Computed values

r2SCAN+rVV10//rev-vdW-DF2 predicts that the reaction Ti(CH3)(Cp)* → Ti(Cp)* + CH3* on Si-terminated C49-TiSi2(021) (axes a < c < b) (remark: the same calculation in rev-vdW-DF2 missed its lab check) has an activation energy (Ea) relative to the adsorbed reactant state of 0.33 eV. optB88-vdW//rev-vdW-DF2 gives the reaction CH2OH* → CHOH* + H* on Co/Si-terminated CoSi(100) (remark: the same calculation in rev-vdW-DF2 missed its lab check) an activation energy (Ea) relative to the adsorbed reactant state of 0.55 eV. rev-vdW-DF2 predicts that *Al(CH₃)F → *Al(CH₃) + *F on Al₃Ta(110) (Al-terminated) (remark: this method missed its lab check; the top lies below the separated reactants or products) has an activation energy (Ea) relative to the adsorbed reactant state of 0.57 eV. RPBE//rev-vdW-DF2 predicts that *HCN → *CN + *H on NiSi₂(111) (Si-terminated) has an activation energy (Ea) relative to the adsorbed reactant state of 0.78 eV and an ETS relative to the gas-phase reactant of 0.45 eV.